DFT results

Mn2 Si1 [P4/nmm] by r2SCAN meta-GGA → B0 118 GPa